Relaxed structures from a DFT study of these cases:
- a 2-atom Re cluster on bare C54-TiSi2(001)
- a single Re adatom on bare C54-TiSi2(001)
- a 3-atom Re cluster on bare C54-TiSi2(001)
- a 4-atom Re cluster on bare C54-TiSi2(001)
- a 5-atom Re cluster on bare C54-TiSi2(001)
- a 6-atom Re cluster on bare C54-TiSi2(001)

They can include metastable forms and reference structures, such as a clean host or a free molecule. Learned potentials proposed many of the starting structures, and made any amorphous part.

A slab (Re6Si64Ti32, net moment 0.2 μB), relaxed in r2SCAN+rVV10 with the first 48 atoms held:
102
Lattice="12.5473 0 0 -1.763 12.492 0 0 0 25" pbc="T T F"
Si 4.962 0.254 2
Ti 2.242 0.781 2
Si 12.07 1.307 2
Si 9.447 1.816 2
Ti 6.727 2.342 2
Si 4.008 2.869 2
Si 1.384 3.377 2
Ti 11.212 3.904 2
Si 8.493 4.43 2
Si 5.869 4.938 2
Ti 3.15 5.465 2
Si 0.43 5.992 2
Si 10.354 6.5 2
Ti 7.634 7.027 2
Si 4.915 7.553 2
Si 2.292 8.062 2
Ti -0.428 8.588 2
Si 9.4 9.115 2
Si 6.776 9.623 2
Ti 4.057 10.15 2
Si 1.338 10.676 2
Si -1.286 11.184 2
Ti 8.542 11.711 2
Si 5.822 12.238 2
Ti 0 0 4.127
Si 9.828 0.527 4.127
Si 7.204 1.035 4.127
Ti 4.485 1.562 4.127
Si 1.765 2.088 4.127
Si 11.689 2.596 4.127
Ti 8.97 3.123 4.127
Si 6.25 3.65 4.127
Si 3.627 4.158 4.127
Ti 0.907 4.684 4.127
Si 10.735 5.211 4.127
Si 8.111 5.719 4.127
Ti 5.392 6.246 4.127
Si 2.673 6.773 4.127
Si 0.049 7.281 4.127
Ti 9.877 7.807 4.127
Si 7.158 8.334 4.127
Si 4.534 8.842 4.127
Ti 1.814 9.369 4.127
Si -0.905 9.896 4.127
Si 9.019 10.404 4.127
Ti 6.299 10.93 4.127
Si 3.58 11.457 4.127
Si 0.956 11.965 4.127
Si 3.522 0.598 6.212
Si 2.8 10.339 6.215
Ti 0.032 10.939 6.186
Si 0.917 1.096 6.262
Ti 10.757 1.572 6.291
Si 8.056 2.029 6.28
Si 5.432 2.527 6.347
Ti 2.701 3.138 6.312
Si -0.023 3.664 6.306
Si 9.908 4.138 6.27
Ti 7.188 4.658 6.336
Si 4.47 5.219 6.287
Si 1.828 5.716 6.318
Ti 11.645 6.259 6.333
Si 8.947 6.762 6.255
Si 6.298 7.295 6.26
Ti 3.605 7.809 6.302
Si 0.907 8.29 6.269
Si 10.809 8.818 6.291
Ti 8.08 9.345 6.273
Si 5.339 9.944 6.322
Si 9.836 11.503 6.274
Si 7.237 11.954 6.286
Ti 4.499 12.483 6.311
Si 0.455 9.637 8.195
Ti 2.174 11.681 8.248
Si -0.46 12.248 8.233
Si 10.266 2.983 8.389
Si 7.683 3.14 8.4
Ti 5.046 3.931 8.415
Si -0.367 4.879 8.415
Ti 9.366 5.437 8.383
Si 6.668 6.168 8.375
Si 4.098 6.431 8.409
Si 8.578 7.909 8.351
Ti 5.842 8.606 8.405
Ti 10.273 10.2 8.402
Si 7.508 10.588 8.382
Si 11.34 0.448 8.521
Ti 8.67 0.709 8.481
Ti 0.535 2.338 8.457
Si 2.239 4.531 8.459
Ti 1.325 7.085 8.484
Si 3.255 8.948 8.565
Si 5.902 1.219 8.677
Si 3.176 2.164 8.681
Si 11.103 7.526 8.655
Si 4.912 11.25 8.656
Re 2.566 0.378 10.131
Re 1.787 9.967 10.137
Re 8.544 11.665 10.129
Re -0.606 9.276 10.254
Re -1.464 11.587 10.34
Re 3.1 12.081 10.424

A slab (Re6Si64Ti32, net moment 0.8 μB), relaxed in r2SCAN+rVV10 with the first 48 atoms held:
102
Lattice="12.5473 0 0 -1.763 12.492 0 0 0 25" pbc="T T F"
Si 4.962 0.254 2
Ti 2.242 0.781 2
Si 12.07 1.307 2
Si 9.447 1.816 2
Ti 6.727 2.342 2
Si 4.008 2.869 2
Si 1.384 3.377 2
Ti 11.212 3.904 2
Si 8.493 4.43 2
Si 5.869 4.938 2
Ti 3.15 5.465 2
Si 0.43 5.992 2
Si 10.354 6.5 2
Ti 7.634 7.027 2
Si 4.915 7.553 2
Si 2.292 8.062 2
Ti -0.428 8.588 2
Si 9.4 9.115 2
Si 6.776 9.623 2
Ti 4.057 10.15 2
Si 1.338 10.676 2
Si -1.286 11.184 2
Ti 8.542 11.711 2
Si 5.822 12.238 2
Ti 0 0 4.127
Si 9.828 0.527 4.127
Si 7.204 1.035 4.127
Ti 4.485 1.562 4.127
Si 1.765 2.088 4.127
Si 11.689 2.596 4.127
Ti 8.97 3.123 4.127
Si 6.25 3.65 4.127
Si 3.627 4.158 4.127
Ti 0.907 4.684 4.127
Si 10.735 5.211 4.127
Si 8.111 5.719 4.127
Ti 5.392 6.246 4.127
Si 2.673 6.773 4.127
Si 0.049 7.281 4.127
Ti 9.877 7.807 4.127
Si 7.158 8.334 4.127
Si 4.534 8.842 4.127
Ti 1.814 9.369 4.127
Si -0.905 9.896 4.127
Si 9.019 10.404 4.127
Ti 6.299 10.93 4.127
Si 3.58 11.457 4.127
Si 0.956 11.965 4.127
Si 3.511 0.574 6.247
Si 8.045 2.1 6.245
Si 9.877 4.194 6.245
Si 0.879 8.343 6.231
Si 2.747 10.424 6.198
Ti 6.289 0.012 6.301
Si 0.951 1.005 6.341
Ti 10.761 1.564 6.323
Si 5.402 2.553 6.322
Ti 2.688 3.109 6.282
Si -0.017 3.681 6.303
Ti 7.148 4.72 6.321
Si 4.436 5.237 6.331
Si 1.875 5.669 6.254
Ti -0.881 6.252 6.293
Si 8.904 6.804 6.274
Si 6.303 7.341 6.274
Ti 3.628 7.773 6.251
Si 10.814 8.778 6.336
Ti 8.081 9.375 6.26
Si 5.352 9.953 6.315
Ti -0.008 10.944 6.276
Si 9.863 11.41 6.256
Si 7.239 11.944 6.264
Si 3.112 9.073 8.23
Si 10.265 3.082 8.336
Ti 1.35 7.033 8.328
Ti 2.265 11.711 8.339
Si 11.292 0.04 8.368
Ti 8.666 0.816 8.373
Ti 0.393 2.338 8.417
Si 7.736 3.252 8.366
Ti 5.033 3.946 8.401
Ti 9.306 5.469 8.409
Si 6.573 6.225 8.378
Si 8.535 8.021 8.388
Si 0.382 9.672 8.355
Ti 10.29 10.069 8.428
Si 7.589 10.729 8.377
Si 6.045 1.439 8.519
Si 2.213 4.464 8.451
Si -0.434 4.92 8.452
Ti 5.755 8.689 8.48
Si 11.108 7.341 8.644
Si -0.513 12.217 8.562
Si 3.079 2.218 8.652
Si 4.022 6.462 8.677
Si 5.137 11.376 8.657
Re 3.553 10.23 10.234
Re 2.811 0.494 10.305
Re 2.662 7.881 10.312
Re 0.202 8.273 10.256
Re 5.17 0.195 10.373
Re 1.158 10.531 10.508

A slab (Re6Si64Ti32), relaxed in r2SCAN+rVV10 with the first 48 atoms held:
102
Lattice="12.5473 0 0 -1.763 12.492 0 0 0 25" pbc="T T F"
Si 4.962 0.254 2
Ti 2.242 0.781 2
Si 12.07 1.307 2
Si 9.447 1.816 2
Ti 6.727 2.342 2
Si 4.008 2.869 2
Si 1.384 3.377 2
Ti 11.212 3.904 2
Si 8.493 4.43 2
Si 5.869 4.938 2
Ti 3.15 5.465 2
Si 0.43 5.992 2
Si 10.354 6.5 2
Ti 7.634 7.027 2
Si 4.915 7.553 2
Si 2.292 8.062 2
Ti -0.428 8.588 2
Si 9.4 9.115 2
Si 6.776 9.623 2
Ti 4.057 10.15 2
Si 1.338 10.676 2
Si -1.286 11.184 2
Ti 8.542 11.711 2
Si 5.822 12.238 2
Ti 0 0 4.127
Si 9.828 0.527 4.127
Si 7.204 1.035 4.127
Ti 4.485 1.562 4.127
Si 1.765 2.088 4.127
Si 11.689 2.596 4.127
Ti 8.97 3.123 4.127
Si 6.25 3.65 4.127
Si 3.627 4.158 4.127
Ti 0.907 4.684 4.127
Si 10.735 5.211 4.127
Si 8.111 5.719 4.127
Ti 5.392 6.246 4.127
Si 2.673 6.773 4.127
Si 0.049 7.281 4.127
Ti 9.877 7.807 4.127
Si 7.158 8.334 4.127
Si 4.534 8.842 4.127
Ti 1.814 9.369 4.127
Si -0.905 9.896 4.127
Si 9.019 10.404 4.127
Ti 6.299 10.93 4.127
Si 3.58 11.457 4.127
Si 0.956 11.965 4.127
Si 0.921 1.083 6.247
Ti 2.697 3.123 6.238
Si 4.472 5.162 6.247
Ti 8.088 9.369 6.162
Si 3.544 0.564 6.276
Si 8.071 2.06 6.31
Si 5.438 2.544 6.276
Si -0.046 3.701 6.276
Si 9.869 4.186 6.31
Si 1.848 5.681 6.276
Ti -0.879 6.276 6.318
Si 8.966 6.742 6.266
Si 6.312 7.242 6.286
Ti 3.594 7.785 6.34
Si 0.903 8.316 6.253
Si 10.832 8.805 6.267
Si 5.343 9.935 6.27
Si 2.725 10.422 6.252
Ti 0.035 10.952 6.339
Si 9.863 11.497 6.286
Si 7.211 11.997 6.266
Ti 4.508 12.462 6.315
Ti 10.772 1.576 6.358
Ti 7.167 4.67 6.357
Si 8.527 8.115 8.183
Si 7.638 10.621 8.184
Si 1.265 0 8.364
Si 5.73 1.292 8.411
Si 3.129 1.864 8.41
Ti 0.433 2.411 8.4
Si 10.245 3.053 8.421
Si 7.691 3.194 8.422
Ti 4.959 3.833 8.399
Si 2.263 4.38 8.41
Si -0.337 4.951 8.41
Si 4.123 6.242 8.365
Ti 1.464 7.01 8.38
Ti 5.855 8.626 8.373
Si 3.073 9.334 8.37
Si 0.551 9.403 8.369
Ti 10.316 10.11 8.373
Ti 2.165 11.727 8.379
Ti 8.569 0.684 8.488
Ti 9.371 5.564 8.488
Si 11.283 0.259 8.596
Si 6.656 5.987 8.592
Si 11.351 7.461 8.693
Si 4.833 11.276 8.681
Re 7.389 7.65 10.254
Re 9.704 8.423 10.264
Re 6.462 10.31 10.267
Re 8.776 11.083 10.252
Re 6.968 8.986 12.207
Re 9.191 9.744 12.204

A slab (Re6Si64Ti32, net moment 0.5 μB), relaxed in r2SCAN+rVV10 with the first 48 atoms held:
102
Lattice="12.5473 0 0 -1.763 12.492 0 0 0 25" pbc="T T F"
Si 4.962 0.254 2
Ti 2.242 0.781 2
Si 12.07 1.307 2
Si 9.447 1.816 2
Ti 6.727 2.342 2
Si 4.008 2.869 2
Si 1.384 3.377 2
Ti 11.212 3.904 2
Si 8.493 4.43 2
Si 5.869 4.938 2
Ti 3.15 5.465 2
Si 0.43 5.992 2
Si 10.354 6.5 2
Ti 7.634 7.027 2
Si 4.915 7.553 2
Si 2.292 8.062 2
Ti -0.428 8.588 2
Si 9.4 9.115 2
Si 6.776 9.623 2
Ti 4.057 10.15 2
Si 1.338 10.676 2
Si -1.286 11.184 2
Ti 8.542 11.711 2
Si 5.822 12.238 2
Ti 0 0 4.127
Si 9.828 0.527 4.127
Si 7.204 1.035 4.127
Ti 4.485 1.562 4.127
Si 1.765 2.088 4.127
Si 11.689 2.596 4.127
Ti 8.97 3.123 4.127
Si 6.25 3.65 4.127
Si 3.627 4.158 4.127
Ti 0.907 4.684 4.127
Si 10.735 5.211 4.127
Si 8.111 5.719 4.127
Ti 5.392 6.246 4.127
Si 2.673 6.773 4.127
Si 0.049 7.281 4.127
Ti 9.877 7.807 4.127
Si 7.158 8.334 4.127
Si 4.534 8.842 4.127
Ti 1.814 9.369 4.127
Si -0.905 9.896 4.127
Si 9.019 10.404 4.127
Ti 6.299 10.93 4.127
Si 3.58 11.457 4.127
Si 0.956 11.965 4.127
Si 1.702 5.763 6.202
Ti 3.554 7.784 6.232
Ti 8.071 9.36 6.231
Si 7.298 11.974 6.25
Si 3.563 0.49 6.303
Si 0.975 0.982 6.282
Ti 10.774 1.551 6.273
Si 8.073 2.089 6.274
Si 5.459 2.527 6.277
Si 0.033 3.604 6.272
Si 9.873 4.177 6.265
Si 4.56 5.221 6.312
Ti 11.656 6.239 6.303
Si 9.009 6.836 6.316
Si 6.167 7.415 6.272
Si 0.832 8.377 6.254
Si 10.763 8.918 6.264
Si 5.357 9.826 6.319
Ti 0.057 10.931 6.27
Si 9.877 11.445 6.308
Ti 4.6 12.392 6.348
Ti 2.743 3.131 6.389
Ti 7.149 4.793 6.403
Si 2.868 10.323 6.352
Si 2.941 5.264 8.119
Re 7.622 7.628 8.238
Si 10.313 2.977 8.312
Re 6.818 10.536 8.258
Si 11.689 0.151 8.375
Ti 8.664 0.787 8.422
Ti 0.494 2.269 8.362
Si 7.775 3.298 8.445
Ti 4.989 3.787 8.439
Ti 9.521 5.506 8.425
Ti 1.173 7.021 8.387
Si 11.239 7.824 8.372
Si 0.529 9.54 8.362
Ti 2.254 11.622 8.431
Si 5.977 1.391 8.456
Si 3.466 1.564 8.486
Si -0.433 4.706 8.455
Ti 4.925 6.876 8.544
Si 3.005 8.924 8.508
Ti 9.735 9.891 8.467
Si 4.822 11.696 8.984
Si 6.942 5.371 9.272
Si 2.53 3.372 9.455
Re 5.303 9.087 9.724
Si 8.363 11.77 9.902
Re 9.47 7.589 10.043
Si 11.607 6.337 10.137
Re 7.98 9.41 10.352
Si 3.384 10.411 10.429
Re 6.632 7.387 10.716

A slab (Re6Si64Ti32), relaxed in RPBE with the first 48 atoms held:
102
Lattice="12.5473 0 0 -1.763 12.492 0 0 0 25" pbc="T T F"
Si 4.962 0.254 2
Ti 2.242 0.781 2
Si 12.07 1.307 2
Si 9.447 1.816 2
Ti 6.727 2.342 2
Si 4.008 2.869 2
Si 1.384 3.377 2
Ti 11.212 3.904 2
Si 8.493 4.43 2
Si 5.869 4.938 2
Ti 3.15 5.465 2
Si 0.43 5.992 2
Si 10.354 6.5 2
Ti 7.634 7.027 2
Si 4.915 7.553 2
Si 2.292 8.062 2
Ti -0.428 8.588 2
Si 9.4 9.115 2
Si 6.776 9.623 2
Ti 4.057 10.15 2
Si 1.338 10.676 2
Si -1.286 11.184 2
Ti 8.542 11.711 2
Si 5.822 12.238 2
Ti 0 0 4.127
Si 9.828 0.527 4.127
Si 7.204 1.035 4.127
Ti 4.485 1.562 4.127
Si 1.765 2.088 4.127
Si 11.689 2.596 4.127
Ti 8.97 3.123 4.127
Si 6.25 3.65 4.127
Si 3.627 4.158 4.127
Ti 0.907 4.684 4.127
Si 10.735 5.211 4.127
Si 8.111 5.719 4.127
Ti 5.392 6.246 4.127
Si 2.673 6.773 4.127
Si 0.049 7.281 4.127
Ti 9.877 7.807 4.127
Si 7.158 8.334 4.127
Si 4.534 8.842 4.127
Ti 1.814 9.369 4.127
Si -0.905 9.896 4.127
Si 9.019 10.404 4.127
Ti 6.299 10.93 4.127
Si 3.58 11.457 4.127
Si 0.956 11.965 4.127
Si 2.755 10.424 6.238
Ti 6.285 0.009 6.345
Si 3.517 0.574 6.293
Ti 10.756 1.563 6.33
Si 8.039 2.102 6.289
Ti 2.687 3.109 6.308
Si -0.025 3.676 6.336
Si 9.886 4.182 6.292
Ti 7.157 4.712 6.328
Si 1.875 5.669 6.285
Ti -0.88 6.251 6.331
Si 8.911 6.797 6.313
Si 6.311 7.323 6.319
Ti 3.628 7.77 6.3
Si 0.874 8.342 6.268
Ti 8.083 9.375 6.288
Ti -0.002 10.946 6.321
Si 9.856 11.426 6.301
Si 7.237 11.95 6.304
Si 0.942 1.013 6.375
Si 5.407 2.562 6.352
Si 4.442 5.227 6.363
Si 10.81 8.788 6.379
Si 5.36 9.943 6.357
Si 3.107 9.07 8.309
Si 11.278 0.099 8.436
Si 10.27 3.031 8.41
Si 7.711 3.289 8.431
Si 6.61 6.17 8.446
Ti 1.352 7.026 8.389
Si 0.381 9.678 8.446
Si 7.601 10.718 8.443
Ti 2.268 11.712 8.413
Ti 8.645 0.818 8.46
Ti 0.4 2.339 8.499
Ti 5.023 3.945 8.486
Si 2.218 4.448 8.506
Si -0.431 4.913 8.515
Ti 9.321 5.462 8.49
Si 8.523 8.027 8.456
Ti 10.279 10.083 8.513
Si 6.004 1.426 8.587
Ti 5.773 8.675 8.555
Si -0.514 12.222 8.634
Si 3.106 2.154 8.664
Si 11.108 7.375 8.699
Si 5.132 11.359 8.726
Si 4.033 6.46 8.757
Re 3.565 10.214 10.348
Re 2.793 0.513 10.43
Re 2.672 7.85 10.441
Re 0.216 8.252 10.377
Re 5.178 0.199 10.508
Re 1.151 10.539 10.637

A slab (Re6Si64Ti32), relaxed in PBEsol with the first 48 atoms held:
102
Lattice="12.5473 0 0 -1.763 12.492 0 0 0 25" pbc="T T F"
Si 4.962 0.254 2
Ti 2.242 0.781 2
Si 12.07 1.307 2
Si 9.447 1.816 2
Ti 6.727 2.342 2
Si 4.008 2.869 2
Si 1.384 3.377 2
Ti 11.212 3.904 2
Si 8.493 4.43 2
Si 5.869 4.938 2
Ti 3.15 5.465 2
Si 0.43 5.992 2
Si 10.354 6.5 2
Ti 7.634 7.027 2
Si 4.915 7.553 2
Si 2.292 8.062 2
Ti -0.428 8.588 2
Si 9.4 9.115 2
Si 6.776 9.623 2
Ti 4.057 10.15 2
Si 1.338 10.676 2
Si -1.286 11.184 2
Ti 8.542 11.711 2
Si 5.822 12.238 2
Ti 0 0 4.127
Si 9.828 0.527 4.127
Si 7.204 1.035 4.127
Ti 4.485 1.562 4.127
Si 1.765 2.088 4.127
Si 11.689 2.596 4.127
Ti 8.97 3.123 4.127
Si 6.25 3.65 4.127
Si 3.627 4.158 4.127
Ti 0.907 4.684 4.127
Si 10.735 5.211 4.127
Si 8.111 5.719 4.127
Ti 5.392 6.246 4.127
Si 2.673 6.773 4.127
Si 0.049 7.281 4.127
Ti 9.877 7.807 4.127
Si 7.158 8.334 4.127
Si 4.534 8.842 4.127
Ti 1.814 9.369 4.127
Si -0.905 9.896 4.127
Si 9.019 10.404 4.127
Ti 6.299 10.93 4.127
Si 3.58 11.457 4.127
Si 0.956 11.965 4.127
Si 1.865 5.669 6.248
Si 0.89 8.342 6.223
Si 2.739 10.426 6.184
Ti 6.289 0.008 6.305
Si 3.522 0.587 6.259
Si 0.932 1.015 6.323
Ti 10.756 1.564 6.3
Si 8.053 2.1 6.25
Si 5.396 2.57 6.3
Ti 2.686 3.112 6.263
Si -0.011 3.663 6.286
Si 9.876 4.184 6.25
Ti 7.16 4.712 6.296
Si 4.451 5.228 6.318
Ti -0.877 6.251 6.298
Si 8.923 6.791 6.268
Si 6.3 7.328 6.28
Ti 3.633 7.764 6.25
Si 10.803 8.786 6.337
Ti 8.084 9.374 6.263
Si 5.364 9.944 6.319
Ti -0.007 10.95 6.27
Si 9.866 11.423 6.257
Si 7.226 11.956 6.261
Si 3.099 9.079 8.207
Si 10.276 3.033 8.336
Ti 1.347 7.03 8.306
Si 0.371 9.677 8.342
Ti 2.248 11.686 8.315
Si 11.275 0.097 8.357
Ti 8.621 0.81 8.376
Ti 0.421 2.338 8.413
Si 7.719 3.296 8.356
Ti 5.015 3.944 8.401
Si 2.236 4.433 8.433
Si -0.402 4.892 8.418
Ti 9.347 5.465 8.399
Si 6.611 6.163 8.37
Si 8.527 8.002 8.378
Ti 10.281 10.095 8.423
Si 7.594 10.735 8.367
Si 6.014 1.464 8.488
Si 3.135 2.105 8.54
Ti 5.75 8.661 8.467
Si -0.509 12.23 8.532
Si 4.012 6.452 8.638
Si 11.113 7.411 8.604
Si 5.126 11.335 8.641
Re 0.234 8.268 10.245
Re 3.546 10.197 10.227
Re 5.185 0.158 10.315
Re 2.816 0.48 10.286
Re 2.659 7.853 10.286
Re 1.16 10.534 10.505

A slab (Re6Si64Ti32), relaxed in RPBE with the first 48 atoms held:
102
Lattice="12.5473 0 0 -1.763 12.492 0 0 0 25" pbc="T T F"
Si 4.962 0.254 2
Ti 2.242 0.781 2
Si 12.07 1.307 2
Si 9.447 1.816 2
Ti 6.727 2.342 2
Si 4.008 2.869 2
Si 1.384 3.377 2
Ti 11.212 3.904 2
Si 8.493 4.43 2
Si 5.869 4.938 2
Ti 3.15 5.465 2
Si 0.43 5.992 2
Si 10.354 6.5 2
Ti 7.634 7.027 2
Si 4.915 7.553 2
Si 2.292 8.062 2
Ti -0.428 8.588 2
Si 9.4 9.115 2
Si 6.776 9.623 2
Ti 4.057 10.15 2
Si 1.338 10.676 2
Si -1.286 11.184 2
Ti 8.542 11.711 2
Si 5.822 12.238 2
Ti 0 0 4.127
Si 9.828 0.527 4.127
Si 7.204 1.035 4.127
Ti 4.485 1.562 4.127
Si 1.765 2.088 4.127
Si 11.689 2.596 4.127
Ti 8.97 3.123 4.127
Si 6.25 3.65 4.127
Si 3.627 4.158 4.127
Ti 0.907 4.684 4.127
Si 10.735 5.211 4.127
Si 8.111 5.719 4.127
Ti 5.392 6.246 4.127
Si 2.673 6.773 4.127
Si 0.049 7.281 4.127
Ti 9.877 7.807 4.127
Si 7.158 8.334 4.127
Si 4.534 8.842 4.127
Ti 1.814 9.369 4.127
Si -0.905 9.896 4.127
Si 9.019 10.404 4.127
Ti 6.299 10.93 4.127
Si 3.58 11.457 4.127
Si 0.956 11.965 4.127
Ti 8.088 9.369 6.208
Si 3.545 0.555 6.308
Si 0.925 1.075 6.289
Si 5.437 2.55 6.314
Ti 2.696 3.123 6.28
Si -0.045 3.696 6.314
Si 4.467 5.17 6.29
Si 1.848 5.69 6.308
Si 8.965 6.737 6.31
Si 6.324 7.238 6.321
Si 0.899 8.321 6.289
Si 10.829 8.808 6.308
Si 5.347 9.93 6.309
Si 2.731 10.416 6.289
Si 9.853 11.499 6.322
Si 7.212 12.001 6.31
Ti 10.77 1.57 6.377
Si 8.059 2.074 6.356
Si 9.88 4.173 6.355
Ti 7.169 4.676 6.375
Ti -0.879 6.277 6.352
Ti 3.6 7.786 6.356
Ti 0.029 10.951 6.355
Ti 4.508 12.461 6.351
Si 8.539 8.111 8.267
Si 7.629 10.625 8.267
Si 4.138 6.281 8.433
Ti 5.851 8.611 8.45
Si 3.082 9.304 8.429
Si 0.543 9.433 8.427
Si -0.51 12.455 8.431
Si 5.745 1.294 8.477
Si 3.134 1.827 8.464
Ti 0.449 2.412 8.478
Si 10.253 2.997 8.496
Si 7.685 3.252 8.498
Ti 4.943 3.833 8.479
Si 2.258 4.418 8.464
Si -0.352 4.951 8.476
Ti 1.464 7.019 8.454
Ti 10.321 10.124 8.45
Ti 2.165 11.719 8.454
Ti 8.552 0.695 8.573
Ti 9.389 5.552 8.573
Si 11.263 0.314 8.688
Si 6.677 5.926 8.689
Si 11.355 7.467 8.761
Si 4.824 11.271 8.758
Re 7.387 7.627 10.364
Re 9.719 8.429 10.381
Re 6.448 10.305 10.382
Re 8.781 11.103 10.364
Re 6.952 8.967 12.348
Re 9.191 9.755 12.35

A slab (Re6Si64Ti32), relaxed in PBEsol with the first 48 atoms held:
102
Lattice="12.5473 0 0 -1.763 12.492 0 0 0 25" pbc="T T F"
Si 4.962 0.254 2
Ti 2.242 0.781 2
Si 12.07 1.307 2
Si 9.447 1.816 2
Ti 6.727 2.342 2
Si 4.008 2.869 2
Si 1.384 3.377 2
Ti 11.212 3.904 2
Si 8.493 4.43 2
Si 5.869 4.938 2
Ti 3.15 5.465 2
Si 0.43 5.992 2
Si 10.354 6.5 2
Ti 7.634 7.027 2
Si 4.915 7.553 2
Si 2.292 8.062 2
Ti -0.428 8.588 2
Si 9.4 9.115 2
Si 6.776 9.623 2
Ti 4.057 10.15 2
Si 1.338 10.676 2
Si -1.286 11.184 2
Ti 8.542 11.711 2
Si 5.822 12.238 2
Ti 0 0 4.127
Si 9.828 0.527 4.127
Si 7.204 1.035 4.127
Ti 4.485 1.562 4.127
Si 1.765 2.088 4.127
Si 11.689 2.596 4.127
Ti 8.97 3.123 4.127
Si 6.25 3.65 4.127
Si 3.627 4.158 4.127
Ti 0.907 4.684 4.127
Si 10.735 5.211 4.127
Si 8.111 5.719 4.127
Ti 5.392 6.246 4.127
Si 2.673 6.773 4.127
Si 0.049 7.281 4.127
Ti 9.877 7.807 4.127
Si 7.158 8.334 4.127
Si 4.534 8.842 4.127
Ti 1.814 9.369 4.127
Si -0.905 9.896 4.127
Si 9.019 10.404 4.127
Ti 6.299 10.93 4.127
Si 3.58 11.457 4.127
Si 0.956 11.965 4.127
Si 0.915 1.071 6.246
Si 4.477 5.175 6.246
Si 0.907 8.323 6.244
Ti 8.088 9.369 6.156
Si 2.722 10.414 6.244
Si 3.56 0.538 6.254
Ti 10.777 1.571 6.342
Si 8.076 2.068 6.311
Si 5.424 2.556 6.267
Ti 2.696 3.123 6.27
Si -0.031 3.691 6.266
Si 9.864 4.178 6.311
Ti 7.163 4.675 6.341
Si 1.832 5.708 6.254
Ti -0.88 6.275 6.315
Si 8.977 6.734 6.262
Si 6.313 7.24 6.279
Ti 3.595 7.789 6.322
Si 10.822 8.808 6.272
Si 5.354 9.929 6.271
Ti 0.034 10.948 6.322
Si 9.864 11.497 6.28
Si 7.197 12.004 6.261
Ti 4.509 12.463 6.315
Si 8.531 8.117 8.172
Si 7.648 10.624 8.172
Si 5.768 1.325 8.391
Si 3.178 1.753 8.364
Ti 0.456 2.398 8.378
Si 10.255 3.004 8.418
Si 7.686 3.243 8.418
Ti 4.934 3.848 8.379
Si 2.217 4.494 8.364
Si -0.372 4.92 8.391
Si 4.136 6.291 8.358
Ti 1.44 7.03 8.363
Ti 5.869 8.613 8.369
Si 3.09 9.298 8.351
Si 0.539 9.44 8.35
Ti 10.307 10.125 8.37
Ti 2.19 11.708 8.363
Si -0.504 12.448 8.358
Ti 8.553 0.683 8.488
Ti 9.386 5.562 8.488
Si 11.258 0.292 8.589
Si 6.682 5.952 8.588
Si 11.316 7.503 8.624
Si 4.861 11.234 8.622
Re 7.395 7.647 10.243
Re 8.777 11.088 10.244
Re 9.703 8.434 10.252
Re 6.469 10.301 10.252
Re 6.978 8.985 12.196
Re 9.19 9.749 12.198
